According to r2SCAN on HSE06 geometries, the Cl_C–Si_C pair in 4H-silicon carbide (4H polytype, charge +2, spin 1/2, on the hexagonal site of C and the quasi-cubic site of C, about Cs symmetry, nucleus: C with 4 Si at 1.84 to 1.88 Å, 1.84 Å from the atom with the most spin, mean of 2 alike) has a net spin within the atom's Voronoi cell of 0.025 electrons.

According to DFT-r2SCAN, Mg on Nb's site in amorphous Ni60Nb40 (mean over sites) (remark: not checked against measurements; a learned potential made the glass; only 2 sites gave a value; sites were chosen for an easy hop of the host's atom) has an impurity–vacancy binding energy with a neighboring V_Nb (positive values mean attraction) of 0.00 eV and a ΔE‡ for the hop into a neighboring Nb vacancy of 0.32 eV.

At the TASK on r2SCAN geometries level, Y-doped AlN (P63mc, 2.78% of Al sites substituted, 1.3×10²¹ cm⁻³) (neutral dopants in a periodic supercell, undoped r2SCAN lattice parameters, without SOC) (remark: not checked against measurements) shows a calculated mean in-gap impurity-band position ⟨EIB⟩ − E_VBM of 0.11 eV, a calculated onset of the in-gap impurity band (VBM set to zero) of 0.00 eV, a calculated upper edge of the dopant-induced band in the gap with respect to the valence-band maximum of 0.16 eV, a fractional occupation of the impurity band in the band gap of 100 %, an in-gap IB weight on Y of 21 % and a projection of the in-gap impurity band onto the atoms adjacent to Y of 44 %.

At the ωB97X-D3(BJ) (ωB97X-V for some structures) level, the homogeneous gas reaction in which WBr5 and Al(CH3)3 swap ligands to yield W(CH3)Br4 and Al(CH3)2Br shows a transition-state entropy at 298 K and 1 bar (relative to the separated reactants, doublet path) of -185.6 J/(mol K) and a zero-point contribution to the transition-state enthalpy (relative to the separated reactants, doublet path) of 2.8 kJ/mol.

According to DFT-r2SCAN, cation-codoped polar orthorhombic HfO2 containing Al (6.25% of cation sites) and Ta (6.25% of cation sites) (epitaxially strained to the (001) plane of the polar phase at -2% biaxial strain, in its own lowest-energy orientation, single Hf28Al2Ta2O64 SQS) (remark: not checked against measurements) has a calculated band gap Eg (counting any defect levels) of 4.29 eV.

At the r2SCAN+rVV10 on rev-vdW-DF2 geometries level, an ordered monolayer of the alcohol C4H10O (R-OH → RO* + ½ H2, R = butyl) on pristine (111) facet of Ir (4.49 molecules/nm², 2 per cell) (remark: not checked against measurements) shows a bare-substrate work function of 5.64 eV.

According to DD-PBE0 on HSE06 geometries, the Ca_Ga–Mg_Ga pair in wurtzite gallium nitride in P63mc (charge 0, spin 1, about C1 symmetry, nucleus: N with 2 Ga at 1.93 Å, 1 Mg at 2.09 Å and 1 Ca at 2.23 Å, with the most spin) has an isotropic hyperfine parameter A_iso of ¹⁴N of 11.0 MHz, a ¹⁴N dipolar HFCC A_dip (A∥ = A_iso + 2A_dip) of 17.7 MHz, a ¹⁴N nuclear quadrupole coupling constant of 4.56 MHz and a net spin within the atom's Voronoi cell of 0.761 electrons.

At the r2SCAN-D4/SMD//B3LYP-D4 level, the aqueous cleavage of the Ge-Ge bond of GeH2(OH)-GeH3 (a cluster model of germanium) by F⁻ with NH4⁺ (associative mechanism, 3 additional explicit waters, preformed etchant complex at 1 mol/L) (remark: this method missed its lab check; no saddle was found, so a constrained structure stands in for it) shows a free energy of the Ge–F bond-forming transition state TS1 relative to the isolated reactants at 25 °C of 46.7 kJ/mol.

According to DFT-r2SCAN, an ordinary Ge-O bond near the interface of Al2O3 with Ge(001) (0.1 Å into the amorphous Al2O3 from interface 1, the upper (001) face of Ge against Al2O3, total charge 0, reaction: Ge-O + H2 → Ge-H + H-O) (remark: one path at one site in one model; not checked against measurements) has an initial-state energy relative to the isolated neutral site and gas-phase H2 of 0.09 eV, an apparent reaction barrier measured from the isolated neutral site and gaseous H2 of 0.84 eV and a final-state energy on the reaction path, measured from the unreacted neutral site and isolated H2 of 0.27 eV.

According to RPBE//rev-vdW-DF2, the reaction Al(CH3)2Cl* → Al(CH3)Cl* + CH3* on Al-terminated γ-TiAl(110) precovered with 17.5 F per nm² (A = 1.37 nm²) (remark: the layer has a lower arrangement that the search missed; the barrier may be too high, as the path starts above the reactants' lowest state; the surface itself rearranges; the search may have missed a lower arrangement of the layer; may include a further rebuilding of the surface; any barrier to entering the layer is left out; DFT didn't follow the whole path) has an ETS − E(gas-phase reactant) of 0.49 eV.

At the DFT-r2SCAN level, the H_i–H_i pair in α-tin monoxide (charge +2, C1 symmetry, local vibrational mode: the 4th highest of 6, a bend or wag of H across its bond to O) (remark: the structure may be metastable in r2SCAN) shows a change in harmonic vibrational wavenumber upon substituting deuterium for both hydrogen atoms in the defect of -278.7 cm^-1, a harmonic H/D frequency ratio with both H atoms of the defect replaced by D of 1.380 and a change in harmonic vibrational frequency on ¹⁸O labelling of one ¹⁶O lying 0.98 Å from the H of the defect of -1.9 cm^-1.

At the HSE06 on r2SCAN geometries level, a Ga atom (bonded to 5 O at 1.90 to 2.03 Å) in amorphous In-Ga oxide (In:Ga = 1:2) (defect-free, quenched sample 5) (remark: such values missed their lab check; a learned potential made the glass; the sign means little, as η is near 1) shows a ⁷¹Ga quadrupolar coupling constant C_Q of 16.5 MHz.

At the harmonic transition-state theory on RPBE//rev-vdW-DF2 level, the reaction SiH3Cl* → SiH2Cl* + H* on Ni/Si-terminated NiSi(111) precovered with 6.9 Cl per nm² (1.16 nm² cell) (remark: the layer rearranges into a higher form than its reference, and a lower one may exist) shows a common logarithm of the rate constant of the back reaction in s⁻¹ per site, at 300 °C and unit coverages of 7.6.

According to HSE06-D3(BJ)//r2SCAN+rVV10, the etch step (*O)3Si(OH) + HF(g) + NH3(g) → (*O)2SiF(OH) + *OH + NH3(g) (HF breaking the Si-O back bond, with NH3 as the proton's relay) on α-cristobalite SiO2(101) with 4.9 single silanols per nm² (1.63 nm² cell) (remark: not checked against measurements; a proton is already shared or passed in the adsorbed state; other bonds change too) has a ΔEco-ads of the two molecules prior to reaction (negative means binding) of -1.76 eV.

At the DFT-HSE06 level, N interstitial near the SiO2/Si3N4 interface (on the amorphous SiO2 side of interface 2 at 1.1 Å, 1 N + 1 Si neighbours in the +1 state and 3 Si in the -3 state) (remark: one site in one model; shallow levels aren't counted; includes a wider rearrangement of the stack; the defect moves or rebonds away from this site; its depth differs with its charge) shows a most stable defect charge state with the Fermi energy at the amorphous Si3N4 valence-band edge of 1 e and a defect charge state with the Fermi level at the conduction band edge of amorphous Si3N4 of -3 e.

According to DFT-r2SCAN, an O atom (bonded to 1 In and 3 Zn; 2.89 Å from the defect) at an O vacancy holding one H (charge +1; as H on metal; the missing O was bonded to 4 Zn; nearest metals Zn at 1.9 Å, Zn at 1.9 Å, Zn at 2.0 Å, Zn at 2.5 Å and Zn at 3.5 Å) in amorphous In-Zn-O with In:Zn = 1:2 (remark: not checked against measurements; a learned potential made the glass; without the cell's charged background, about 0.2 eV higher per unit of positive charge; with the core hole its sign may differ) has an initial-state O 1s core-level shift (CLS) from the mean O binding energy in the defect-free film of -0.32 eV and a change in the atom's initial-state O 1s binding energy on introducing the defect of -0.01 eV.

According to vdW-DF2, ClF3 on unpassivated, bare Ti(0001) (coverage 0.84 per nm², reacted: split into Cl (on Ti) and 3 × F (on Ti), 3 Cl-F bonds opened) has a shortest bond from adsorbate Cl to surface Ti of 2.53 Å.

At the r2SCAN with HSE06 band edges level, Be_In in cubic ordered In0.25Al0.75P in P-43m (atomically ordered alloy, each species in equilibrium with its pure elemental phase) (remark: not checked against measurements) shows a defect formation energy with EF halfway between the VBM and CBM of 0.35 eV and a favored charge state for the Fermi level at the gap center of -1 e.

At the LAK on r2SCAN geometries level, an H atom (neighbours In at 1.81 Å (which has 4 O), In at 2.08 Å (5 O), In at 2.21 Å (3 O); nearest O at 2.47 and 2.63 Å) at an O vacancy with one H 2.5 Å away (charge -1; as H on metal; the missing O was bonded to 3 In; the metals nearest to the vacant site are In at 1.9 Å, In at 2.2 Å, In at 2.4 Å, In at 2.5 Å and Ga at 3.6 Å) in amorphous In-Ga-Zn oxide (In:Ga:Zn = 5:1:6) (remark: such values missed their lab check, which had only other elements; a learned potential made the glass; it may ionize in a larger cell; metals trap two of the electrons, and in HSE06 such forms are almost never as stable as charge +1; includes a lasting rearrangement of the glass) shows a ²H quadrupole coupling C_Q (eQV_zz/h) of 0.056 MHz and an EFG tensor asymmetry of 0.48.

According to r2SCAN+rVV10, the etch step (*Si)2(*SiI)SiI + Cl2(g) → (*Si)2SiICl + *SiICl (Cl2 breaking the Si-Si dimer bond) on I-terminated Si(100)-(2×1) (one I per dimer atom) (in-plane cell area of 1.18 nm²) (remark: includes the strain of a crowded layer) has a shorter formed Si–Cl bond length, final state of 2.08 Å and a r(Si-Cl), longer new bond, product of 2.13 Å.

According to r2SCAN+rVV10, a single Na adatom on bare TiN(111), ending in Ti (remark: this method missed its lab check on barriers; a barrier under about 0.01 eV isn't resolved; the slab's magnetism may be an artefact) has a ΔE_hop, easy direction of 0.005 eV.

According to LAK, monoclinic Ni3Sn4 in C2/m (remark: not checked against measurements) has a ρ·λ figure of merit along a (xx, constant mean free path) of 21.7 ×10⁻¹⁶ Ω m², a ρyy λ along b in the constant-mean-free-path approximation of 10.5 ×10⁻¹⁶ Ω m², a zz component of the ρλ product, constant mean free path approximation of 17.0 ×10⁻¹⁶ Ω m², a ρxz λ in the constant-mean-free-path approximation of 4.75 ×10⁻¹⁶ Ω m² and a (ρ₀λ)_avg, average over transport directions, constant mean free path of 14.5 ×10⁻¹⁶ Ω m².

At the r2SCAN on HSE06 geometries level, the Si_Al–N_i pair in 2H-aluminum nitride (charge +1, spin 1/2, about Cs symmetry, nucleus: Al with 4 N at 1.86 to 1.88 Å, 2.9 Å from the atom with the most spin) (remark: the isotropic part lacks core polarization) shows an isotropic component of the aluminum-27 hyperfine interaction of -14.4 MHz and a ²⁷Al dipolar hyperfine coupling b (A∥ = a_iso + 2b) of 0.40 MHz.

According to DFT-HSE06, W on Hf's site next to a vacancy of Hf in monoclinic HfO2 in P21/c (charge -3, spin 1/2, about C1 symmetry, nucleus: O with 1 W at 1.81 Å and 1 Hf at 2.06 Å, 1.81 Å from the atom with the most spin) has a smallest-magnitude principal value of the ¹⁷O hyperfine tensor of 2.48 MHz, a ¹⁷O A-tensor eigenvalue of intermediate magnitude of -2.65 MHz, an oxygen-17 hyperfine interaction tensor eigenvalue farthest from zero of 8.13 MHz and a core-polarization contribution to the ¹⁷O isotropic hyperfine coupling constant of -1.98 MHz.

At the r2SCAN-D4/SMD//B3LYP-D4 level, HF attack on SiH3-Br with Si–Br cleavage in water (3 additional explicit water molecules, 1 M etchant, associative mechanism) (remark: this method missed its lab check; no saddle was found, so a constrained structure stands in for it) shows a ΔG‡(TS2) with respect to the separated reactants for Si–Br bond scission at 25 °C of -4.6 kJ/mol.

According to DFT-r2SCAN, Ta substituted for Si at the (211) twin boundary of C11b-type MoSi2 (replacing Si at the most open boundary site, coverage of one solute atom per 0.85 nm²) (remark: not checked against measurements) has an energy of the segregated solute minus that of the solute on a substitutional site in bulk MoSi2 of -2.73 eV.

At the r2SCAN+rVV10 level, Hf0.5Zr0.5O2 with the monoclinic P21/c structure and dual cation substitution by Sc (12.5%) and Mo (6.25%) (zero pressure, one Hf13Zr13Sc4Mo2O64 SQS) shows a mean static k value at fixed strain of 20.0, a smallest principal value of εr^S (static) of 16.0, an intermediate principal component of the static permittivity tensor (clamped) of 20.9 and a highest principal component of the static clamped-strain permittivity of 23.1.

At the rev-vdW-DF2 level, NbCl5 on Si-terminated NbSi2(10-12) with 13.7 preadsorbed Si atoms per nm² (A = 1.53 nm²) (remark: a ligand has nearly left the adsorbed molecule; the layer has a lower arrangement that the search missed) shows a shortest Nb–Si bond length between adsorbate and surface of 2.72 Å, a shortest Cl–Si bond length between adsorbate and surface of 2.21 Å and a longest Nb–Cl bond in the adsorbed species of 2.93 Å.

According to DD-PBE0 on HSE06 geometries, the Mg_Ga–Mg_Ga pair in beta-gallium oxide in C2/m (charge +1, spin 3/2, on the Ga site with 6 O at a mean 2.00 Å and the Ga site with 6 O at a mean 2.00 Å, about C1 symmetry, nucleus: Ga with 4 O at 1.80 to 1.91 Å, 1.91 Å from the atom with the most spin) has a ⁶⁹Ga quadrupole coupling constant of 31.1 MHz and a net spin within the atom's Voronoi cell of -0.005 electrons.

At the RPBE level, GeTe in R3m (polar rhombohedral structure, in hydrostatic tension) (remark: not checked against measurements; the functionals may not fail in the same way) shows a theoretical isotropic tensile strength σth (first peak in true stress) of 0.91 GPa and a mean linear engineering strain at peak stress of 3 %.

At the rev-vdW-DF2//r2SCAN+rVV10 level, adsorbed TaCl5 on hydroxylated bixbyite-type In2O3(111), 3.4 bridging OH/nm² (molecularly adsorbed at 0.56 per nm²) (remark: not checked against measurements; a bond of the surface opens) shows an adsorption energy E_ads (negative = exothermic) of -2.62 eV.

At the LAK on r2SCAN geometries level, a Zn atom (bonded to 4 O; 2.86 Å from the defect) at an O vacancy holding one H (charge -1; as H on metal; the missing O was bonded to 1 In, 1 Ga and 2 Zn; nearest metals In at 1.6 Å, Ga at 1.6 Å, Zn at 2.5 Å, Ga at 2.9 Å and Zn at 2.9 Å) in In-Ga-Zn oxide (amorphous, 1:1:2 metal atomic ratio) (remark: such values missed their lab check; a learned potential made the glass; metals trap two of the electrons, and in HSE06 such forms are almost never as stable as charge +1) shows a nuclear quadrupole coupling constant C_Q of ⁶⁷Zn of -15.7 MHz.